## lead magnesium oxide PbMg₂O₄ (space group No. 74)
r²SCAN results
B0: 131 GPa

## palladium silver antimonide Pd₅Ag₂Sb (space group No. 139)
r²SCAN results
B0: 149 GPa

## nickel indium antimonide Ni₄InSb (space group No. 63)
r²SCAN+rVV10 results
B0: 161 GPa

## vanadium silver nitride V₂AgN (space group No. 194)
r²SCAN results
B0: 156 GPa

## sodium calcium osmium oxide NaCa₂OsO₆ (space group No. 14)
r²SCAN results
B0: 93 GPa

## Mg₃Ni₂Hg₂ intermetallic (space group No. 65)
r²SCAN+rVV10 results
B0: 65 GPa

## Cu₃PSe₄ (space group No. 121)
r²SCAN results
B0: 72 GPa

## ordered MgSe₀.₅S₀.₅ (space group No. 166)
r²SCAN+rVV10 results
B0: 74 GPa

## scandium iridium boride Sc₂Ir₆B (space group No. 225)
r²SCAN results
B0: 269 GPa

## La2Te (space group Pnma)
GGA-PBEsol results
B0: 45 GPa

## La3Si (space group Pnma)
r²SCAN results
B0: 33 GPa

## Mg3CdS4 (space group P-43m)
r²SCAN+rVV10 results
B0: 61 GPa

## ZnAlPS (space group No. 160)
r²SCAN results
B0: 83 GPa

## scandium carbide Sc₂C (space group No. 166)
r²SCAN results
B0: 85 GPa

## Sr5Bi3O (space group I4/mcm)
r²SCAN results
B0: 33 GPa

## CaMg₄Cu₂ intermetallic (space group No. 136)
r²SCAN results
B0: 48 GPa

## Zr₅Si₂Sb₂ (space group No. 64)
r²SCAN results
B0: 119 GPa

## delta-Y₂S₃
r²SCAN results
B0: 71 GPa

## hexagonal Sc₃In
r²SCAN results
B0: 68 GPa

## TiSn2 (space group Fddd)
r²SCAN results
B0: 72 GPa

## thorium osmium boride ThOs₄B₄ (space group No. 86)
r²SCAN results
B0: 288 GPa

## Ca2Ga2SeS4 (space group P-3m1)
r²SCAN+rVV10 results
B0: 43 GPa

## yttrium hafnium oxide Y₂HfO₅ (space group No. 62)
r²SCAN results
B0: 160 GPa

## Zn₂SiS₄ (space group No. 121)
r²SCAN results
B0: 51 GPa